Calculations on the reaction CHOH* → COH* + H* on Al-terminated Ni2Al3(10-11) with r2SCAN+rVV10//rev-vdW-DF2 (remark: not checked against measurements) yield a reaction energy E_rxn, non-interacting separate adsorbates of -0.01 eV.